Within transition-state theory on ωB97M-V//r2SCAN+rVV10, the reaction AlH3(NMe3) → AlH3* + NMe3 (AlH3(NMe3) = trihydrido(trimethylamine)aluminium) on a-SiO2 slab with 4.1 surface OH per nm² (at a gas pressure of 10 Pa, in a 1.45 nm² simulation cell) (remark: r2SCAN+rVV10 missed its lab check on sticking probabilities; one patch of a glass that a learned potential made; the saddle may be that of another motion; the slab has a lower form) is found to have a base-10 logarithm of the per-site net rate in s⁻¹ at 150 °C, assuming no competing reactions of 0.7, a base-10 logarithm of the per-site net rate in s⁻¹ at 250 °C, assuming no competing reactions of 1.4, a base-10 logarithm of the per-site net rate in s⁻¹ at 350 °C, assuming no competing reactions of 1.6 and a base-10 logarithm of the per-site net rate in s⁻¹ at 450 °C, assuming no competing reactions of 1.7.
Within transition-state theory on r2SCAN+rVV10, the reaction HfCl4 → HfCl3* + Cl* at a full inhibitor layer of hexafluoroacetylacetone (enol) (bound by Hhfac + OH* → C5HO2F6* + H2O; 2.5 per nm²), less one molecule per cell, on amorphous HfO2 with 6.7 OH per nm² (1.19 nm² cell, gas at 10 Pa) (remark: not checked against measurements; one patch of a glass that a learned potential made; the product can fall back, so it assumes a further step that takes 1 s; the reference layer relaxed to a lower form; with estimated vibrations) is found to have a base-10 logarithm of the per-site net rate in s⁻¹ at 150 °C, assuming no competing reactions of 3.3, a base-10 logarithm of the per-site net rate in s⁻¹ at 250 °C, assuming no competing reactions of 2.7 and a base-10 logarithm of the per-site net rate in s⁻¹ at 350 °C, assuming no competing reactions of 1.8.
The reaction 2 PC4H10O3* → PC4H10O2* + PC4H9O3* + HO* at a full inhibitor layer of butylphosphonic acid (bound by BuPO3H2 → PC4H10O3* + ½ H2; 5.6 per nm²) on pristine (100) surface of TiN (surface cell area 1.78 nm²) was studied in transition-state theory on r2SCAN+rVV10 (remark: this method missed its lab check on layers' densities and losses; faster ways of decomposing weren't searched; other bonds change too; the product can fall back, so it assumes a further step that takes 1 s; the products may lie far above their lowest places; with estimated vibrations), where its base-10 logarithm of the per-site net rate in s⁻¹ at 150 °C, assuming no competing reactions equals -30.7, its base-10 logarithm of the per-site net rate in s⁻¹ at 250 °C, assuming no competing reactions equals -24.9, its base-10 logarithm of the per-site net rate in s⁻¹ at 350 °C, assuming no competing reactions equals -20.9 and its base-10 logarithm of the per-site net rate in s⁻¹ at 450 °C, assuming no competing reactions equals -18.0.
Within transition-state theory on rev-vdW-DF2//r2SCAN+rVV10, the reaction C2H5S* + H2O → C2H6S + OH* at a full inhibitor layer of diethyl sulfide (bound by Et2S → C2H5S* + C2H5*; 2.7 per nm²) on bare (110) face of tungsten (at a gas pressure of 10 Pa, in a 1.48 nm² simulation cell) (remark: r2SCAN+rVV10 missed its lab check on layers' densities and losses; the loss may only thin the layer; the reference surface relaxed to a lower form) is found to have a base-10 logarithm of the per-site net rate in s⁻¹ at 150 °C, assuming no competing reactions of -13.3, a base-10 logarithm of the per-site net rate in s⁻¹ at 250 °C, assuming no competing reactions of -9.7, a base-10 logarithm of the per-site net rate in s⁻¹ at 350 °C, assuming no competing reactions of -7.3 and a base-10 logarithm of the per-site net rate in s⁻¹ at 450 °C, assuming no competing reactions of -5.6.
The reaction HfCl4 → HfCl3* + Cl* at a full inhibitor layer of (dimethylamino)trimethylsilane (bound by SiMe3(NMe2) → SiC5H14N* + ½ H2; 2.2 per nm²) on bare (10-10) face of ruthenium (at a gas pressure of 10 Pa, in a 0.92 nm² simulation cell) was studied in transition-state theory on rev-vdW-DF2//r2SCAN+rVV10 (remark: not checked against measurements; from a constrained structure, not a true saddle; its electronic state is in doubt; r2SCAN+rVV10's magnetism here may be an artefact; the rate leaves out the wait in a deeper state, so may be far too fast; the top may be a constrained point on the way into the layer; with estimated vibrations), where its base-10 logarithm of the per-site net rate in s⁻¹ at 150 °C, assuming no competing reactions equals 1.8, its base-10 logarithm of the per-site net rate in s⁻¹ at 250 °C, assuming no competing reactions equals 1.3 and its base-10 logarithm of the per-site net rate in s⁻¹ at 350 °C, assuming no competing reactions equals 0.8.
The reaction [C4H9S]* + HfI4 → I* + [C4H9S]HfI3 at a full inhibitor layer of butanethiol (bound by BuSH → C4H9S* + ½ H2; 6.1 per nm²), less one molecule per cell, on bare (111) face of copper (at a gas pressure of 10 Pa, in a 1.48 nm² simulation cell) was studied in transition-state theory on rev-vdW-DF2//r2SCAN+rVV10 (remark: not checked against measurements; from a constrained structure, not a true saddle; the separated products may be too high; with estimated vibrations), where its base-10 logarithm of the per-site net rate in s⁻¹ at 150 °C, assuming no competing reactions equals -15.4, its base-10 logarithm of the per-site net rate in s⁻¹ at 250 °C, assuming no competing reactions equals -12.7 and its base-10 logarithm of the per-site net rate in s⁻¹ at 350 °C, assuming no competing reactions equals -10.9.
Within transition-state theory on optB88-vdW//r2SCAN+rVV10, the reaction [C5H7O2]* + MoCl5 → Cl* + [C5H7O2]MoCl4* at a full inhibitor layer of acetylacetone (enol) (bound by Hacac + OH* → C5H7O2* + H2O; 3.6 per nm²), less one molecule per cell, on a-Al2O3 slab with 7.2 surface OH per nm² (at a gas pressure of 10 Pa, in a 1.11 nm² simulation cell) (remark: not checked against measurements; an unconfirmed saddle; one patch of a glass that a learned potential made; the product can fall back, so it assumes a further step that takes 1 s; the slab has a lower form; with estimated vibrations) is found to have a base-10 logarithm of the per-site net rate in s⁻¹ at 250 °C, assuming no competing reactions of -11.9, a base-10 logarithm of the per-site net rate in s⁻¹ at 400 °C, assuming no competing reactions of -12.3 and a base-10 logarithm of the per-site net rate in s⁻¹ at 550 °C, assuming no competing reactions of -12.6.